We ran r2SCAN+rVV10 with HSE06 band edges on a film of orthorhombic Ag3PSe4 (010) on tetragonal CuGaSe2 (101) and found that its barrier height for holes going from Ag3PSe4 to CuGaSe2 is -0.53 eV and its barrier height for electrons going from CuGaSe2 to Ag3PSe4 is -0.57 eV.
We ran r2SCAN+rVV10 with HSE06 band edges on a film of cubic ZnSe (110) on tetragonal SnO2 (100) and found that its barrier height for holes going from ZnSe to SnO2 is 2.65 eV and its barrier height for electrons going from SnO2 to ZnSe is 2.14 eV.
We ran HSE06 on a film of chalcopyrite MgGeAs2 (110) on tetragonal AgGaSe2 (110), coincidence cell 3 (remark: this method missed its lab check) and found that its barrier height for holes going from MgGeAs2 to AgGaSe2 is 0.38 eV and its barrier height for electrons going from AgGaSe2 to MgGeAs2 is 0.51 eV.
When a film of orthorhombic BaMgF4 (010) on rhombohedral BiFeO3 (11-20) is calculated with r2SCAN+rVV10 with HSE06 band edges, the barrier height for holes going from BaMgF4 to BiFeO3 is -3.89 eV and the barrier height for electrons going from BiFeO3 to BaMgF4 is 2.19 eV.
When a film of tetragonal Ga2AsP (100) [zincblende (110)] on tetragonal CuGaSe2 (110) is calculated with HSE06 (remark: not checked against measurements), the barrier height for holes going from Ga2AsP to CuGaSe2 is 0.11 eV and the barrier height for electrons going from CuGaSe2 to Ga2AsP is 0.50 eV.
When a film of chalcopyrite ZnSnSb2 (110) on chalcopyrite AgGaTe2 (110) is calculated with r2SCAN+rVV10 with HSE06 band edges (remark: not checked against measurements), the barrier height for holes going from ZnSnSb2 to AgGaTe2 is 0.56 eV and the barrier height for electrons going from AgGaTe2 to ZnSnSb2 is -0.14 eV.
When a film of orthorhombic Ag2BaSnS4 (010) on cubic Mg2Ge (111) is calculated with r2SCAN+rVV10 with HSE06 band edges, the barrier height for holes going from Ag2BaSnS4 to Mg2Ge is -1.26 eV and the barrier height for electrons going from Mg2Ge to Ag2BaSnS4 is -0.37 eV.
We ran r2SCAN+rVV10 with HSE06 band edges on a film of orthorhombic Ba5Sb4 (001) on MoSi2-type OsAl2 (001) and found that its barrier height for holes going from Ba5Sb4 to OsAl2 is 0.17 eV and its barrier height for electrons going from OsAl2 to Ba5Sb4 is -0.15 eV.
We ran r2SCAN+rVV10 with HSE06 band edges on a film of tetragonal HgCdTe2 (100) [zincblende (110)] on tetragonal CuInSe2 (110) and found that its barrier height for holes going from HgCdTe2 to CuInSe2 is -0.02 eV and its barrier height for electrons going from CuInSe2 to HgCdTe2 is -0.33 eV.
We ran r2SCAN+rVV10 with HSE06 band edges on a film of tetragonal K2MgH4 (001) on orthorhombic BaCeO3 (010) and found that its barrier height for holes going from K2MgH4 to BaCeO3 is 0.61 eV and its barrier height for electrons going from BaCeO3 to K2MgH4 is 1.32 eV.
We ran r2SCAN+rVV10 on P-4m2 AlInAs2(112) [zincblende (110)] on Fd-3m Ge(110), fit 2 (remark: not checked against measurements) and found that its barrier height for holes going from AlInAs2 to Ge is -0.66 eV and its barrier height for electrons going from Ge to AlInAs2 is 0.10 eV.
When P-4m2 AlGaAs2(112) [zincblende (110)] on I-42d CuAlSe2(110), fit 2 is calculated with r2SCAN+rVV10 with HSE06 band edges (remark: not checked against measurements), the barrier height for holes going from AlGaAs2 to CuAlSe2 is 0.51 eV and the barrier height for electrons going from CuAlSe2 to AlGaAs2 is -0.05 eV.